Simulation summary

Crystal & Case & Theory & Remark & Core-level C 1s binding-energy shift (relative to C bonded to O and Ru in gaseous RuCpEt(CO)2) [eV] \\
\hline
low-cristobalite SiO2 (101) facet terminated by single silanols at 4.9/nm² & C atom (in C2HO3Ru; bonded to O and Ru; one of 2 alike) of the adsorbed product of the step O-Ru(C5H5)(CO)2* + H2O → O-Ru(OH)(CO)2* + CpH (earlier: RuCpEt(CO)2 binds at O-H and loses Et as C2H6), adsorbed at a surface density of 0.61 × 10¹⁴ per cm² & PBEsol ΔSCF on r2SCAN+rVV10 geometries & not checked against measurements; the product may have lower forms; less sure, as electrons probably drifted into a level that the hole pulls down & 1.19 \\